compound  symmetry  functional  result
PbUCl6  P-31c  r2SCAN+U shifted to the HSE06 gap  refractive index in the long-wavelength limit 1.86; electronic part of the relative permittivity (εel) 3.45; refractive index at 589 nm 1.91; long-wavelength birefringence 0.014; Δn at 589 nm 0.016; constringence 24
ZrCu2Zn  Fm-3m  r2SCAN meta-GGA  imaginary part of the interband dielectric function at 3 eV 13; imaginary part of the interband dielectric function at 5 eV 14
CuInZrSe2S  Cmcm  r2SCAN meta-GGA  per-atom electron population of the occupied Cu(3d) states 9.7; barycentre of the filled part of the Cu 3d band referenced to the valence band edge Ev -2.72 eV; per-atom electron population of the occupied In(5s) states 1.8; barycentre of the filled part of the In 5s band referenced to the valence band edge Ev -3.47 eV; per-atom electron population of the occupied In(5p) states 1.0; per-atom electron population of the occupied Zr(4d) states 2.8
La3Al4Ge4  C2/m  r2SCAN meta-GGA  partial DOS of La 5d states at EF per eV and La atom 0.44; partial DOS of La 4f states at EF per eV and La atom 0.081; partial DOS of Al 3p states at EF per eV and Al atom 0.17; partial DOS of Ge 4s states at EF per eV and Ge atom 0.036; partial DOS of Ge 4p states at EF per eV and Ge atom 0.16
Y5ZnGa2  I4/mcm  r2SCAN meta-GGA  absorption cross section per unit volume of a small sphere in water from 400 to 700 nm 29 μm²/μm³; absorption cross section per unit volume of a small sphere in water from 700 to 1350 nm 5.2 μm²/μm³
Ca4Pt3Au  Pmm2  r2SCAN meta-GGA  imaginary part of the interband dielectric function at 0.5 eV 6.8; imaginary part of the interband dielectric function at 0.75 eV 5.5; imaginary part of the interband dielectric function at 1 eV 14; imaginary part of the interband dielectric function at 1.25 eV 18; imaginary part of the interband dielectric function at 1.5 eV 16; imaginary part of the interband dielectric function at 2 eV 17
ZrPt2Zn  Pmmn  r2SCAN meta-GGA  lightness in the CIE L*a*b* color space 77; CIELAB a* 1; CIE 1976 b* coordinate 2; CIELAB chroma C* 3
Na2Pb3UTe6  C2/m  r2SCAN+rVV10  V/N 33 Å³/atom
Zr2AlSn3  Amm2  r2SCAN meta-GGA  nearest-neighbour bond length d(Al–Sn) 2.90 Å; nearest-neighbour bond length d(Zr–Sn) 2.94 Å
KTi5S8  C2/m  r2SCAN meta-GGA  Fermi-level density of states 0.35 per eV per atom
Ir2Zn3Sn2  P63/mmc  r2SCAN meta-GGA  absorption cross section per unit volume of a small sphere in water from 400 to 700 nm 20 μm²/μm³; absorption cross section per unit volume of a small sphere in water from 700 to 1350 nm 7.1 μm²/μm³
CsCaICl2  P4/mmm  r2SCAN+rVV10 shifted to the HSE06 gap  optical absorption edge at 1 μm⁻¹ (direct transitions only) 6.03 eV; calculated onset–gap separation (E_onset − E_gap) 0.18 eV; optical absorption edge at 10 μm⁻¹ (direct transitions only) 6.30 eV; direct contribution to the absorption coefficient at 589 nm 0.00 per μm; theoretical maximum power conversion efficiency of a 0.5 μm thick solar cell from direct absorption 0.0 %